With PET-OMAD-S (machine-learned potential), we obtain for cubic K₂AuGaH₆ [Fm-3m, cubic] (at 3 GPa) a cell volume per atom of 11.0 Å³/atom.